Formula	Space group	Functional	Result	measured
silver subfluoride (Ag2F)	-	r2SCAN	basal-plane ρe-ph at room temperature 10.82 uOhm cm; c-axis ρe-ph at room temperature 78.33 uOhm cm; λ 0.290; electronic mean free path at room temperature 15.97 nm	resistivity = 90.9 μΩ cm (in the basal plane, 295 K, conductivity, along metallic layers)
GaAlP2	P3m1	PBEsol	length of lattice vector a 3.847 Å; unit cell dimension c 6.333 Å; mass per unit volume 3.246 g/cm3; avg. NN distance rNN 2.359 Å; minimum first-shell coordination distance d_min of Al 2.358 Å; longest Al bond length in the first coordination shell 2.376 Å	-